First-principles data

Q: What does GGA-PBEsol give for ZrTa2 (I4/mmm) (-1.5% uniaxial strain along [001])?
A: The average lateral strain is 0.543 %.

Task: estimate the GGA-PBEsol result for N₂TiZr (P4/mmm, tetragonal) (-1.5% [001] uniaxial strain).
Answer: average lateral strain 0.234 %

Task: estimate the GGA-PBEsol result for LaYGa2O6 (R32) (-1% uniaxial strain along [0001]).
Answer: average lateral strain 0.228 %

Task: estimate the GGA-PBE result for S₈Sn₃Zr (R-3m, rhombohedral) (+0.8% [0001] uniaxial strain).
Answer: average lateral strain -0.143 %